Calculated properties

Er2SnTe in I41/amd by r2SCAN+rVV10 (remark: 4f moments left out) -> magnetic moment 0.0 μ_B/atom